According to B3LYP-D4/C-PCM with no outer waters, Au(NH$_{3}$)(H$_{2}$O)⁺ (aq) (linearly coordinated, singlet spin state) has a length of the Au–ammine bond of 2.040 Å and an Au–O$_{w}$ bond distance of 2.092 Å.